Computed values

formula, system, theory, remark, result
"TaN(100) (cubic, clean, distorted)", "surface Ta atom (bonded to 5 N, and to O of the adsorbate; level with the adsorbate-free surface's top heavy atom) beside intact adsorbed NO, surface coverage 0.65 nm⁻²", RPBE ΔSCF on r2SCAN+rVV10 geometries, "its lab check passed, but had no case like this; the thin slab distorts; the surface is metastable, as it has a lower form; the slab is probably too thin, so it may be 0.4 eV off; a bond of the surface opens", Ta 4f7/2 BE shift from the substrate signal 0.28 eV
"O-terminated TiN(111) (1 ML of O on the sites of the next N layer, with H on one third of the O atoms)", "Ta atom (bonded to H and 5 Cl) of intact adsorbed TaCl5, surface coverage 1.08 nm⁻²", PBEsol ΔSCF on r2SCAN+rVV10 geometries, not checked against measurements; an idealized termination; a bond of the surface opens; less sure for a transition metal in a compound, work-function-corrected Ta 4f7/2 binding energy shift vs. Ta with 5 bonded Cl neighbours in TaCl₅ vapour (Φ of the adsorbate-free surface added) -4.78 eV